First-principles data

## LaNaS2 (Fd-3m), temperature: 1200
PET-MAD results
maximum minus minimum axial CTE (300–1200 K, uMLIP MD): 0.0 ppm/°C